Crystal & Symmetry & Case & Method & Remark & Result \\
\hline
4H-silicon carbide & - & diffusion of silicon-site phosphorus via silicon vacancies, 2- charge state, unpaired electrons: 1 & DFT (r2SCAN) & this method missed its lab check & hopping barrier within the (0 0 1) plane 3.36 eV \\
BaSr$_{2}$O$_{3}$ & Immm & - & DFT (r2SCAN) & - & V/N 18.5 Å3/atom \\
(11$\bar{2}$0) Ce$_{3}$BeCrS$_{7}$ surface & P6$_{3}$ & terminated by Ce over CeS$_{2}$, 2 S, Ce and 2 S & DFT (r2SCAN) & - & surface energy σ 0.80 J m⁻² \\
hexagonal MnPtGa & P63/mmc & dilute V solute & DFT (r2SCAN) & it replaces Mn & solution energy referenced to the solute chemical potential at saturation -0.01 eV; ΔV -0.5 Å³ per solute atom; impurity magnetic moment -2.2 μ_B \\
In$_{2}$Se$_{2}$S & I4$_{1}$md & magnesium replacing indium & r2SCAN+rVV10 with HSE06 band edges & further charges may be stable & trap level E$_{t}$ − E$_{v}$ (0/-) 0.74 eV; trap depth E$_{c}$ − E$_{t}$ (0/-) 1.61 eV \\
Ag$_{3}$AsS$_{4}$ (silver thioarsenate) & Pmn2$_{1}$ & nitrogen replacing sulfur, 2a (0, 0.1, 0.61), allowed μ$_{i}$ giving the lowest defect ΔH$_{f}$ & r2SCAN with HSE06 band edges & - & formation energy in the +2 charge state with the Fermi level at the valence band maximum 3.76 eV; formation energy in the +1 charge state with the Fermi level at the valence band maximum 3.82 eV; formation energy in the 0 charge state with the Fermi level at the valence band maximum 3.56 eV; formation energy in the -1 charge state with the Fermi level at the valence band maximum 4.23 eV \\
CuAuGa$_{2}$O$_{4}$ & P$\bar{6}$m2 & silicon replacing gallium & r2SCAN with HSE06 band edges & further charges may be stable & trap depth E$_{c}$ − E$_{t}$ (+/0) 0.05 eV \\
(10$\bar{1}$2) Sr$_{3}$Te$_{2}$S surface & P$\bar{3}$m1 & terminated by Sr$_{3}$Te$_{2}$S over Sr$_{3}$Te$_{2}$S & r2SCAN+rVV10 & - & surface energy σ 0.45 J m⁻² \\
AsSe2 & C2 & self-trapped hole & r2SCAN+rVV10 & no self-trapped carrier was found & energy gain of the trapped state over the delocalized state 0.00 eV \\
Zr$_{0.25}$Hf$_{0.75}$O$_{2}$ & P2$_{1}$/c & chemically disordered alloy & DFT (r2SCAN) & - & average first-neighbour Zr–O interatomic distance 2.16 Å; average first-neighbour Hf–O interatomic distance 2.15 Å \\
Ag$_{2}$HgGeTeS$_{3}$ & Cm & sulfur vacancy, 4b position, fractional coordinates 0.35, 0.28, 0.23, optimal growth conditions for forming the defect & r2SCAN+rVV10 with HSE06 band edges & further charges may be stable & formation energy in the +2 charge state with the Fermi level at the valence band maximum 0.90 eV; formation energy in the +1 charge state with the Fermi level at the valence band maximum 1.41 eV; formation energy in the 0 charge state with the Fermi level at the valence band maximum 1.25 eV \\
NaNbS2 & P63/mmc & (10-10) surface, ending in S over NaNb, from the bulk band edges & DFT (r2SCAN) & - & VBM depth below vacuum 4.37 eV \\